First-principles data

Q: What does HSE06+D3 give for Mn3Sn (P63/mmc) (remark: D3 may have made this false; in its own antiferromagnetic order)?
A: The net magnetic moment μ is 0.0 μB/atom.